Simulation summary

r2SCAN with HSE06 band edges run on SnTe3O8 (#206), Te_Sn center (remark: further charges may be stable) finished: zero phonon line (electron capture at charge +1) = 2.55 eV, relaxation energy (electron capture at charge +1) = 0.99 eV, mean phonon energy (electron capture at charge +1) = 75 meV, lower bound on the Huang Rhys factor (electron capture at charge +1) = 13.2, classical barrier to nonradiative capture (electron capture at charge +1) = 0.61 eV, emission peak if radiative (electron capture at charge +1) = 1.56 eV
DFT-HSE06 run on Cu1.5Ag1.5PSe4 (#31), random-alloy phase finished: calculated band gap with spin-orbit coupling = 1.14 eV